First-principles data

cubic MgZrIrAl (F4̄3m)
functional: r2SCAN meta-GGA
directional harmonic mean hole mass ⟨1/mh*⟩⁻¹: 0.602 mₑ
G_Hill: 67.95 GPa
E_VRH: 177.3 GPa
elastic modulus C11: 200.2 GPa
elastic modulus C12: 127.0 GPa

rhombohedral FrICl₂ (R3̄m)
functional: r2SCAN+D4
volume: 36.6 Å^3/atom

hexagonal TaCuSn (P6₃/mmc)
functional: r2SCAN-L
heat of formation: 0.19 eV/atom

tetragonal LiBS₂ (I4̄2d)
functional: r2SCAN meta-GGA
volume: 14.8 Å^3/atom

rhombohedral P₂S₃ (R3̄m)
functional: HSE06+D3
calculated smallest direct gap: 0.797 eV

tetragonal SrZn₂ (P4/nmm), fixed SrAl₂ cell
functional: DFT (PBEsol)
remark: doubtful: two programs disagree under PBEsol
c-axis resistivity–mean free path product: 41.52 10⁻¹⁶ Ω m²

tetragonal SiO₂ (I4/m)
functional: DD-r2SCANH
calculated energy band gap: 10.92 eV
experiment: SiO2 (amorphous): band gap 8.9 eV (approximate)

monoclinic PbCd₃Se₂Te₂ (Cm)
functional: r2SCAN meta-GGA
bulk modulus B: 30 GPa

orthorhombic ZrTiNb₂N₄ (Pmmm), fixed ZrTiV₂N₄ cell
functional: HSEsol
calculated energy band gap: 0.00 eV

cubic Rb₂NaZnF₆ (Fm3̄m)
functional: r2SCAN meta-GGA
mass per unit volume: 4.164 g cm⁻³
mean NN distance: 2.184 angstrom
a: 8.413 angstrom
mean distance between the rubidium site and the 12 closest atoms: 2.979 angstrom

trigonal Ba₃Zn₂ (P3̄m1)
functional: AM05
volume: 38.8 Å^3/atom

trigonal BeCd₂Te₃ (P3m1), +2.4% biaxial strain parallel to (0001), zero out-of-plane strain
functional: DD-r2SCANH+SOC
calculated smallest direct gap: 1.864 eV

MnFeAl2 (P4/mmm)
functional: DFT-LDA
remark: doubtful: it includes the strain energy of another functional's geometry
heat of formation: -0.30 eV/atom

orthorhombic Ta₇Mo (Cmmm), (010) biaxial strain, ε = -1.6%
functional: PET-OMat-S (machine-learned potential)
remark: without LO-TO splitting
maximum zone-center phonon frequency (no LO-TO splitting): 193 cm^-1

rock-salt YSe (Fm-3m)
functional: PET-OMat-S (machine-learned potential)
largest normal-mode wavenumber at the simulation cell's Brillouin-zone center: 200.0 cm^-1

GaSbSeTe2 (Cm)
functional: r2SCAN+D3(BJ)
volume: 30.1 Å^3/atom

triclinic TlTeH (P1̄), (100) biaxial strain, ε = +0.8%
functional: rVV10
volume: 30.1 Å^3/atom

tetragonal NaCuC₂ (P4/mmm)
functional: DFT (PBEsol)
G_Hill: 23.01 GPa
E_VRH: 59.23 GPa
elastic modulus C11: 42.09 GPa
elastic modulus C12: 14.38 GPa
elastic modulus C13: 3.13 GPa

ScGa2AlN4 (P3m1)
functional: DFT-LDA
volume: 11.6 Å^3/atom

CuNO3 (R-3c)
functional: HSEsol
bulk modulus B: 65 GPa

tetragonal BiSeO (I4/mmm), uniaxially strained by +1% along [001]
functional: DFT (PBEsol)
remark: without LO-TO splitting
maximum zone-center phonon frequency (no LO-TO splitting): 388 cm^-1

tetragonal CoAl (P4/mmm)
functional: MS0
calculated energy band gap: 0.00 eV
experiment: CoAl (Pm-3m): band gap 0 eV (metallic, no gap)

orthorhombic GaAl₂P₃ (Immm), fixed GaAl₂As₃ cell
functional: r2SCAN meta-GGA
mean NN distance: 2.606 angstrom
mean distance between the phosphorus site and the 6 closest atoms: 2.646 angstrom

HfSeTe (P-3m1)
functional: HSE06 hybrid DFT
density of states within about 0.2 eV of the Fermi energy: 0.176 states/eV per atom

tetragonal Cs₂CdZrO₄ (I4̄)
functional: MACE-MPA-0 (machine-learned potential)
lowest ω_opt(Γ) (< 0 if imaginary): 45.05 cm^-1

Rb2V2Br5Cl (Amm2)
functional: DFT (PBEsol)
remark: not the ground state; without LO-TO splitting
maximum zone-center phonon frequency (no LO-TO splitting): 305 cm^-1

trigonal Zr₂VMo₃N₆ (P312)
functional: PET-OMat-S (machine-learned potential)
volume: 10.6 Å^3/atom

tetragonal SrAl₂Po₄ (I422)
functional: r2SCAN meta-GGA
a: 8.611 angstrom
cell parameter along the c axis: 6.903 angstrom
mass per unit volume: 6.342 g cm⁻³
mean NN distance: 2.865 angstrom
mean separation ⟨d⟩ between aluminum and its 4 closest neighbors: 2.740 angstrom

trigonal Cd₃Hg₃Se₅Te (P3m1), (101̄0) biaxial strain, ε = -1%
functional: N12
volume: 29.7 Å^3/atom

tetragonal Ba₁₀CaLa (I4/mmm)
functional: rMS-RPBEl
density of states within about 0.4 eV of the Fermi energy: 1.609 states/eV per atom

trigonal CdPbTeO₆ (P312)
functional: MACE-MPA-0 (machine-learned potential)
remark: without LO-TO splitting
maximum zone-center phonon frequency (no LO-TO splitting): 626 cm^-1

tetragonal ZrTi₂ZnIn₂ (I4/mmm)
functional: PET-OMat-S (machine-learned potential)
heat of formation: -0.21 eV/atom